Simulation summary

WC-type ZrTe
functional: HSE06
remark: without LO-TO splitting
ω_max(Γ): 212 cm^-1

CaPdF6 (Fm-3m)
functional: PBEsol
remark: doubtful
effective mass of electrons: 1.63 m0

ordered Ga₀.₈In₀.₂N (Immm, orthorhombic)
functional: vdW-DF2
mean atomic volume: 11 Å³/atom

LaFBr2 (P63/mmc)
functional: r2SCAN+D3(BJ)
lowest zone-centre optic mode frequency (negative when imaginary): 17.53 cm^-1

RbYSeTe (R3m)
functional: PBEsol
mean atomic volume: 33 Å³/atom

Cs2CaCd2S4 (C2/m)
functional: AM05
formation energy: -1.1 eV/atom

Sc2CS (I-42d)
functional: PET-OMat-S+D3(BJ) (machine-learned potential)
lowest zone-centre optic mode frequency (negative when imaginary): 122.3 cm^-1

Mo₂Ru₂Nb₃ (R3̄m, rhombohedral)
functional: HSE06
theoretical Eg: 0.0 eV

PdW₃ (Pm3̄n, cubic)
functional: rSCAN
formation energy: 0.2 eV/atom

B₃N₂P (Imm2, orthorhombic), ε_biax = +3.6% in the (100) plane
functional: SOGGA11
remark: without LO-TO splitting
ω_max(Γ): 897 cm^-1

YScPt (P4/nmm)
functional: PET-OMat-S (machine-learned potential)
remark: doubtful: the cell is unstable against strain in DFT
single-crystal elastic constant C44: 5.25 GPa
Voigt-Reuss-Hill Poisson ratio ν_VRH: 0.437

TaAgF₆ (P4₂/mcm, tetragonal)
functional: HSE06
theoretical smallest direct gap: 5.472 eV

HgO (R3m, rhombohedral)
functional: HSE06
formation energy: -0.1 eV/atom
experiment: HgO (red, orthorhombic, Pnma): formation enthalpy -0.472 eV/atom

B1 CsBr
functional: PET-OMAD-S (machine-learned potential)
mean atomic volume: 46 Å³/atom

ordered Sb₂S₀.₅Se₁.₅Te (R3m, rhombohedral)
functional: r2SCAN+D3(BJ)
reciprocal of the direction-averaged inverse hole effective mass: 0.528 m0

ZrHfNbN3 (P3m1), -1.5% biaxial strain in the (0001) plane
functional: HSE06
electronic density of states near the Fermi level (within about 0.2 eV): 0.276 states/eV per atom
ΔE vs. the undeformed cell: 8.823 meV/atom
mean in-plane stress σ∥ (positive = tensile): -7.675 GPa

IrRh (Pmmn)
functional: HSE06
formation energy: 0.0 eV/atom

WMoO₅ (Amm2, orthorhombic)
functional: TPSS
electronic density of states near the Fermi level (within about 0.2 eV): 0.315 states/eV per atom

CuLaO₂ (P6₃/mmc, hexagonal), ε_biax = +0.5% in the (0001) plane
functional: HSE06
theoretical smallest direct gap: 3.950 eV

SbInSe₃ (R3c, rhombohedral)
functional: PBEsol
single-crystal elastic constant C13: 30.95 GPa
single-crystal elastic constant C33: 56.05 GPa
single-crystal elastic constant C44: 8.18 GPa
Voigt-Reuss-Hill Poisson ratio ν_VRH: 0.421
polycrystalline longitudinal elastic wave velocity vl: 3.016 km s⁻¹
speed of sound (shear waves, polycrystal): 1.115 km s⁻¹

Al₂B (R3̄m, rhombohedral)
functional: r2SCAN
crystallographic density Dx: 2.856 g/cc
average nearest-neighbour interatomic distance: 2.285 Å
a: 2.957 Å
cell parameter along the c axis: 29.85 Å
mean first-shell distance ⟨R⟩ for the Al site: 2.711 Å

Zn₂BeTe₃ (Imm2, orthorhombic)
functional: HSE06
theoretical Eg: 2.8 eV

Ag₂GeO₃ (Cc, monoclinic)
functional: r2SCAN
theoretical smallest direct gap: 0.978 eV

Al₂Fe (Fddd, orthorhombic)
functional: SOGGA
mean atomic volume: 13 Å³/atom